{"formula": "H_i in low-density a-InGaZnO4 (ρ = 5.24 g/cm³)", "case": "168-atom cell, configuration 8, Fermi energy at the conduction band edge, ½H2 reference", "xc": "DD-PBE0", "remark": "a learned potential made the glass; not checked against measurements", "E_f at the most stable site (q = +1) [eV]": -0.57, "formation energy at the energetically preferred site for net charge -1, taking only the hydride form for the -1 state [eV]": 0.07}